Calculated properties

compound  symmetry  theory  computed maximum bandgap in the neighbourhood of the Fermi energy [eV]  computed highest occupied to lowest unoccupied eigenvalue gap [eV]
Li7TaO6  R3  HSEsol  6.063  6.063